Simulation summary

r2SCAN+rVV10 run on ZnO in the NaCl (B1) structure containing 50% magnesium on the metal sites, fully relaxed, single Zn₂₄Mg₂₄O₄₈ SQS finished: effective coordination number of Zn = 6.0, mean bond length of Zn = 2.124 Å, effective coordination number of Mg = 6.0, mean bond length of Mg = 2.102 Å, effective coordination number of O = 6.0, mean bond length of O = 2.112 Å
r2SCAN+rVV10 run on magnesium-doped ZnO, hexagonal BN-like polymorph with planarity enforced, 16.7% cation-site doping, -2% biaxial strain relative to the wurtzite phase's (0001) plane, one Zn₄₀Mg₈O₄₈ SQS cell finished: effective coordination number of Zn = 3.2, mean bond length of Zn = 1.861 Å, effective coordination number of Mg = 4.2, mean bond length of Mg = 1.926 Å, effective coordination number of O = 3.3, mean bond length of O = 1.869 Å
r2SCAN+rVV10 run on ZnO (wurtzite), Ca content 25% of cation sites, fully relaxed, single Zn₃₆Ca₁₂O₄₈ SQS finished: effective coordination number of Zn = 4.0, mean bond length of Zn = 1.978 Å, effective coordination number of Ca = 4.1, mean bond length of Ca = 2.220 Å, effective coordination number of O = 3.7, mean bond length of O = 2.011 Å
r2SCAN+rVV10 run on ZnO (wurtzite), Li content 16.7% and Sc content 16.7% of cation sites, fully relaxed, single Zn₃₂Li₈Sc₈O₄₈ SQS finished: effective coordination number of Zn = 3.9, mean bond length of Zn = 1.965 Å, effective coordination number of Li = 3.8, mean bond length of Li = 1.957 Å, effective coordination number of Sc = 4.2, mean bond length of Sc = 2.012 Å
r2SCAN+rVV10 run on layered hexagonal (held flat) Zn0.67Mg0.33O with Sn on 2.08% of the cation sites and compensating vacancies on 2.08% of the cation sites, stress-free, one quasi-random Zn30Mg16SnO48 cell finished: effective coordination number of Zn = 4.5, mean bond length of Zn = 2.031 Å, effective coordination number of Mg = 4.7, mean bond length of Mg = 2.022 Å, effective coordination number of Sn = 5.0, mean bond length of Sn = 2.003 Å
r2SCAN+rVV10 run on beryllium-doped ZnO, hexagonal BN-like polymorph with planarity enforced, 33.3% cation-site doping, fully relaxed, single Zn₃₂Be₁₆O₄₈ SQS finished: effective coordination number of Zn = 3.8, mean bond length of Zn = 1.964 Å, effective coordination number of Be = 3.0, mean bond length of Be = 1.614 Å, effective coordination number of O = 2.7, mean bond length of O = 1.756 Å
r2SCAN+rVV10 run on Zn-doped monoclinic Hf₀.₅Zr₀.₅O₂ (P21/c) with Zn on 3.12% of cation sites and charge-compensating vacancies on 1.56% of O sites, in-plane cell vectors of the polar phase's (111) plane scaled by 0% biaxial strain, own orientation of lowest energy, one special quasi-random Zr₁₆Hf₁₅ZnO₆₃ cell (remark: the monoclinic phase is strongly distorted) finished: effective coordination number of Zn = 4.8, mean bond length of Zn = 2.084 Å, effective coordination number of Hf = 6.2, mean bond length of Hf = 2.115 Å, effective coordination number of Zr = 6.1, mean bond length of Zr = 2.126 Å
r2SCAN+rVV10 run on B3-type ZnO:Ti with cation-site occupancies of 2.08% Ti and 2.08% compensating vacancies, fully relaxed, single Zn₄₆TiO₄₈ SQS finished: effective coordination number of Zn = 4.0, mean bond length of Zn = 1.963 Å, effective coordination number of Ti = 3.9, mean bond length of Ti = 1.830 Å, effective coordination number of O = 3.9, mean bond length of O = 1.959 Å
r2SCAN+rVV10 run on layered hexagonal (held flat) ZnO with Mg on 4.17% of the cation sites, stress-free, one quasi-random Zn46Mg2O48 cell finished: effective coordination number of Zn = 4.4, mean bond length of Zn = 2.025 Å, effective coordination number of Mg = 4.7, mean bond length of Mg = 2.026 Å, effective coordination number of O = 4.5, mean bond length of O = 2.025 Å
r2SCAN+rVV10 run on t-phase Hf₀.₅Zr₀.₅O₂ (P42/nmc) with 6.25% Zn (cation-site basis) and 3.12% compensating O vacancies (O-site basis), fully relaxed, single Hf₁₅Zr₁₅Zn₂O₆₂ SQS finished: effective coordination number of Zn = 4.3, mean bond length of Zn = 2.025 Å, effective coordination number of Hf = 6.5, mean bond length of Hf = 2.128 Å, effective coordination number of Zr = 6.8, mean bond length of Zr = 2.155 Å
r2SCAN+rVV10 run on rock salt ZnO with uncompensated vacancies on 4.17% of the O sites, no applied stress or strain, modeled with a Zn₄₈O₄₆ cell finished: effective coordination number of Zn = 5.7, mean bond length of Zn = 2.127 Å, effective coordination number of O = 6.0, mean bond length of O = 2.126 Å
r2SCAN+rVV10 run on ZnO (wurtzite), Mg content 33.3% of cation sites, (0001) thin film under +3% biaxial strain, one quasirandom Zn₃₂Mg₁₆O₄₈ supercell finished: effective coordination number of Zn = 4.0, mean bond length of Zn = 1.990 Å, effective coordination number of Mg = 4.0, mean bond length of Mg = 1.983 Å, effective coordination number of O = 4.0, mean bond length of O = 1.988 Å
r2SCAN+rVV10 run on ZnO (wurtzite), Be content 25% of cation sites, (0001) thin film under -2% biaxial strain, one quasirandom Zn₃₆Be₁₂O₄₈ supercell finished: effective coordination number of Zn = 4.0, mean bond length of Zn = 1.945 Å, effective coordination number of Be = 3.9, mean bond length of Be = 1.670 Å, effective coordination number of O = 3.4, mean bond length of O = 1.828 Å
r2SCAN+rVV10 run on wurtzite Zn0.67Mg0.33O with Y on 4.17% of the cation sites and compensating vacancies on 2.08% of the cation sites, stress-free, one quasi-random Zn29Mg16Y2O48 cell finished: effective coordination number of Zn = 4.0, mean bond length of Zn = 1.971 Å, effective coordination number of Mg = 4.0, mean bond length of Mg = 1.969 Å, effective coordination number of Y = 4.3, mean bond length of Y = 2.172 Å
r2SCAN+rVV10 run on layered hexagonal (held flat) ZnO with uncompensated vacancies on 6.25% of the O sites, no applied stress or strain, modeled with a Zn₄₈O₄₅ cell finished: effective coordination number of Zn = 4.1, mean bond length of Zn = 2.021 Å, effective coordination number of O = 4.3, mean bond length of O = 2.017 Å
r2SCAN+rVV10 run on rock salt ZnO with Sr on 16.7% of the cation sites, stress-free, one quasi-random Zn40Sr8O48 cell finished: effective coordination number of Zn = 4.8, mean bond length of Zn = 2.077 Å, effective coordination number of Sr = 6.1, mean bond length of Sr = 2.469 Å, effective coordination number of O = 4.4, mean bond length of O = 2.094 Å
r2SCAN+rVV10 run on zinc blende ZnO doped with 16.7% Mg on the cation sites, fully relaxed, single Zn₄₀Mg₈O₄₈ SQS finished: effective coordination number of Zn = 4.0, mean bond length of Zn = 1.968 Å, effective coordination number of Mg = 4.0, mean bond length of Mg = 1.957 Å, effective coordination number of O = 4.0, mean bond length of O = 1.966 Å
r2SCAN+rVV10 run on ZnO in the flat-layer P6_3/mmc-type hexagonal structure (planarity imposed), with Li on 25% and Sc on 25% of cation sites, fully relaxed, single Zn₂₄Li₁₂Sc₁₂O₄₈ SQS finished: effective coordination number of Zn = 4.3, mean bond length of Zn = 2.022 Å, effective coordination number of Li = 4.1, mean bond length of Li = 2.041 Å, effective coordination number of Sc = 4.6, mean bond length of Sc = 2.030 Å
r2SCAN+rVV10 run on sodium and gallium co-doped zinc blende ZnO, 25 at.% Na and 25 at.% Ga on the cation sublattice, fully relaxed, single Zn₂₄Na₁₂Ga₁₂O₄₈ SQS finished: effective coordination number of Zn = 3.7, mean bond length of Zn = 1.959 Å, effective coordination number of Ga = 3.9, mean bond length of Ga = 1.862 Å, effective coordination number of Na = 3.9, mean bond length of Na = 2.189 Å